We ran MS0 on silver indium ditelluride (AgInTe2) (space group P21) (remark: doubtful: it includes the strain energy of another functional's geometry) and found that its heat of formation is -0.26 eV atom⁻¹. Measurements on AgInTe2 (I-42d) find a formation enthalpy of -123 kJ/mol.

When a neutral fluorine vacancy (12-fold site) in Na2UF6 (space group P-3) (36-atom cell, from the pure elements) is calculated with DFT (PBEsol), the ΔEf is 5.13 eV.

When a sheet of TaSnSSe3 (space group Pm) (1 layer) is calculated with rVV10 (remark: doubtful), the WF is 5.39 eV.

When a neutral manganese vacancy in Ba3Mn2WO9 (space group P-3m1) (30-atom cell, from the pure elements) is calculated with hybrid DFT (HSE06) (remark: doubtful: it includes the strain energy of another functional's geometry), the ΔEf is 5.38 eV.

We ran DFT (r2SCAN) on a (11-20)-oriented surface of ordered AlP0.2Sb0.8 (space group R3m) (8.5 Å film) and found that its electron affinity is 4.11 eV.

When cubic pyrochlore calcium pyroniobate is calculated with r2SCAN+D3(BJ)-ATM, the theoretical widest band gap in the vicinity of the Fermi level is 1.977 eV and the theoretical E_gap (HOMO-LUMO) is 1.977 eV. Experimentally, Ca2Nb2O7 (phase not stated) has a band gap of 4.3 eV (powder).

When a neutral calcium vacancy (14-fold site) in Ca3Mg7Ag4 (space group C2/m) (42-atom cell, from the pure elements) is calculated with r2SCAN+SOC (remark: doubtful: it includes the strain energy of another functional's geometry), the ΔEf is 1.94 eV.

We ran DFT (PBEsol) on RbKSe5 (space group Cm) and found that its directional harmonic mean hole mass ⟨1/mh*⟩⁻¹ is 0.439 m0, its Hill-averaged shear modulus GH is 10.79 GPa, its Young's modulus (Voigt–Reuss–Hill average) is 27.38 GPa, its Poisson's ratio (Voigt–Reuss–Hill average) is 0.269 and its longitudinal acoustic velocity (polycrystalline average) is 2.825 km/s.

When sulfur at the selenium position (site 2 of 2) in NaCrSe2 (space group R3m) (1 in 14) is calculated with r2SCAN+rVV10 (remark: doubtful: it includes the strain energy of another functional's geometry), the substitution energy E_sub is -0.38 eV.

When V6MoMn (space group Cmmm) is calculated with DFT (r2SCAN), the V/N is 13.1 Å3/atom.

We ran hybrid DFT (HSE06) on the (100) surface of MgCoGe (space group P4/nmm) (9.6 Å film) and found that its electronic density of states near the Fermi level (within about 0.2 eV) is 0.547 states/eV per atom.

When the (100) surface of Al2BP2As (space group I-4m2) (9.1 Å film) is calculated with DFT (PBEsol), the surface energy is 0.83 J/m².

We ran DFT (r2SCAN) on lutetium at the tin position in ilmenite cadmium metastannate (space group R-3) (1 in 8) and found that its M_tot per cell is 1 μB and its largest atomic spin magnetic moment is 0.092 μB.

When a (010) film of LaRu2B2 (about 9 Å thick, with Nd for the outermost La) is calculated with DFT (PBEsol), the magnetic moment per atom is 0.34 μB/atom.

When MgCd5Y3Ag3 (space group Imm2) is calculated with DFT (r2SCAN), the electronic density of states near the Fermi level (within about 0.4 eV) is 0.405 states/eV per atom, the Hill-averaged shear modulus GH is 24.62 GPa, the Young's modulus (Voigt–Reuss–Hill average) is 66.03 GPa, the energy relative to the composition-weighted average of Mg2YAg and Cd2YAg in their F-43m forms is 5.908 meV atom⁻¹, the Poisson's ratio (Voigt–Reuss–Hill average) is 0.341 and the longitudinal acoustic velocity (polycrystalline average) is 3.683 km/s.

We ran DFT (r2SCAN) on the (100) surface of LaCuGa3 (space group I4mm) (4.2 Å film) and found that its surface energy is 1.15 J/m².